DFT results

## Mo2VReTe8 in Imm2, neutral Mo self-interstitial, relative to the pure elements, supercell of 24 atoms
LDA results
remark: doubtful: it includes the strain energy of another functional's geometry
formation energy E_f: 1.47 eV

## NbWMo14 in P4/mmm, neutral Mo vacancy (site 5 of 5), 32-atom cell, from the pure elements
HSE06 results
remark: doubtful: it includes the strain energy of another functional's geometry
formation energy E_f: 3.81 eV